DFT results

At the r2SCAN meta-GGA level, V_O near the a-Al₂O₃/bixbyite-In₂O₃(001) interface (4.8 Å into the bixbyite In2O3 from interface 2, at a site bonded to 4 In) (remark: one site in one model; one charge is only metastable; not converged with the cell's size; the same calculation in HSE06 missed its lab check) shows an ε(+1/0) above EV of bixbyite In₂O₃ of 1.79 eV.